First-principles data

Formula  Case  Method  Remark  Barrier to hop into a neighbouring Ru vacancy [eV]
substitutional Al on the Ru site in amorphous Ru₅₀Zr₅₀  mean value over the sites sampled  r²SCAN  not checked against measurements; a learned potential made the glass; sites were chosen for an easy hop of the host's atom  1.31